DFT results

DFT-HSE06 gives potassium tin arsenide (K2SnAs2) in Ibam, #72 (+0.8% strain applied along the [010] axis) a calculated energy band gap of 1.63 eV.